DFT results

intermetallic Ag5ZnIn (space group P4/mmm, No. 123)
functional: r²SCAN
real permittivity ε′ at 633 nm: -17
Im(ε) at 633 nm: 4.3

Sr2Pd4CuGe3 (space group P-4m2)
functional: r²SCAN
real permittivity ε′ at 633 nm: -8.2
Im(ε) at 633 nm: 10

titanium vanadium nitride TiVN2 (space group P4/mmm, No. 123)
functional: r²SCAN
real permittivity ε′ at 633 nm: -13
Im(ε) at 633 nm: 19

NpH2 (space group Fm-3m)
functional: r²SCAN
real permittivity ε′ at 633 nm: 5.7
Im(ε) at 633 nm: 11

CuInZrTe2Se (space group Cmcm)
functional: r²SCAN+rVV10
real permittivity ε′ at 633 nm: 13
Im(ε) at 633 nm: 19

ZrTiN (space group Pmmn)
functional: r²SCAN
real permittivity ε′ at 633 nm: -1.2
Im(ε) at 633 nm: 22

CaMg8 (space group I4/mmm)
functional: r²SCAN
real permittivity ε′ at 633 nm: -24
Im(ε) at 633 nm: 10

intermetallic Cu5In (space group P-62m, No. 189)
functional: r²SCAN
real permittivity ε′ at 633 nm: -17
Im(ε) at 633 nm: 5.9

Sc2Mg2Hf3 (space group Cmmm)
functional: r²SCAN
real permittivity ε′ at 633 nm: -10
Im(ε) at 633 nm: 17

SrAg2Si2 (space group P4/nmm)
functional: r²SCAN
real permittivity ε′ at 633 nm: -8.7
Im(ε) at 633 nm: 7.6

intermetallic Ra4Pd (space group P2/m, No. 10)
functional: r²SCAN+rVV10
real permittivity ε′ at 633 nm: -5.4
Im(ε) at 633 nm: 12

intermetallic Mg4IrAg (space group C2/m, No. 12)
functional: r²SCAN
real permittivity ε′ at 633 nm: -5.3
Im(ε) at 633 nm: 14

SrIrO3 (space group R-3c)
functional: r²SCAN
real permittivity ε′ at 633 nm: 5.7
Im(ε) at 633 nm: 8.8

intermetallic MnRh3Zn4 (space group P4/mmm, No. 123)
functional: r²SCAN
real permittivity ε′ at 633 nm: -2.1
Im(ε) at 633 nm: 20

intermetallic Ca6Ag5 (space group Immm, No. 71)
functional: r²SCAN
real permittivity ε′ at 633 nm: -8.6
Im(ε) at 633 nm: 6.4

intermetallic Sc3Sn2 (space group P4/mbm, No. 127)
functional: r²SCAN
real permittivity ε′ at 633 nm: 1.6
Im(ε) at 633 nm: 16

strontium zinc gallium silicide SrZnGa2Si (space group Imm2, No. 44)
functional: r²SCAN
real permittivity ε′ at 633 nm: 8.2
Im(ε) at 633 nm: 24

intermetallic Co3Ir (space group Cmmm, No. 65)
functional: r²SCAN
real permittivity ε′ at 633 nm: -7.6
Im(ε) at 633 nm: 26

La2AgGa3 (space group Fmmm)
functional: r²SCAN
real permittivity ε′ at 633 nm: 1.8
Im(ε) at 633 nm: 15

cesium cadmium antimonide CsCd4Sb3 (space group P4/mmm, No. 123)
functional: r²SCAN+rVV10
real permittivity ε′ at 633 nm: 23
Im(ε) at 633 nm: 14

intermetallic Mg4Pt7Ga6 (space group Im-3m, No. 229)
functional: r²SCAN
real permittivity ε′ at 633 nm: -3.7
Im(ε) at 633 nm: 15

intermetallic RhPdCuGa (space group F-43m, No. 216)
functional: r²SCAN
real permittivity ε′ at 633 nm: -0.20
Im(ε) at 633 nm: 19

lanthanum aluminum germanide LaAlGe (space group I4_1md, No. 109)
functional: r²SCAN
real permittivity ε′ at 633 nm: 0.40
Im(ε) at 633 nm: 15

scandium platinum gallium germanide Sc2Pt2GaGe3 (space group Cm, No. 8)
functional: r²SCAN
real permittivity ε′ at 633 nm: 6.4
Im(ε) at 633 nm: 23

intermetallic La6MgZn5 (space group Immm, No. 71)
functional: r²SCAN
real permittivity ε′ at 633 nm: -4.1
Im(ε) at 633 nm: 22

titanium vanadium boride TiV2B (space group Cmcm, No. 63)
functional: r²SCAN
real permittivity ε′ at 633 nm: 3.6
Im(ε) at 633 nm: 26

PrCoAl4 (space group Pmma)
functional: r²SCAN
real permittivity ε′ at 633 nm: 2.3
Im(ε) at 633 nm: 24

LaRhPdAl2 (space group P4/nmm)
functional: r²SCAN
real permittivity ε′ at 633 nm: -4.1
Im(ε) at 633 nm: 18

intermetallic Y3Ni4Sn4 (space group Immm, No. 71)
functional: r²SCAN
real permittivity ε′ at 633 nm: -3.2
Im(ε) at 633 nm: 11

intermetallic Mg2Pd3Zn6 (space group P-1, No. 2)
functional: r²SCAN
real permittivity ε′ at 633 nm: -11
Im(ε) at 633 nm: 15

intermetallic SrCu2Ga2 (space group I4/mmm, No. 139)
functional: r²SCAN
real permittivity ε′ at 633 nm: -21
Im(ε) at 633 nm: 14

Nb2Pd8As (space group Immm)
functional: r²SCAN
real permittivity ε′ at 633 nm: 14
Im(ε) at 633 nm: 33